compound & space group & theory & result \\
\hline
Pd$_{2}$Pt$_{8}$Sb & C2/m & r²SCAN & reflectance (λ = 450 nm) 62 %; reflectance (λ = 550 nm) 68 %; reflectance (λ = 633 nm) 69 %; reflectance (λ = 650 nm) 70 % \\
Ba3MgGa4 & Pmmn & r²SCAN & L* 79; color coordinate a* -1; b* value 3; chroma (C*$_{ab}$) 3 \\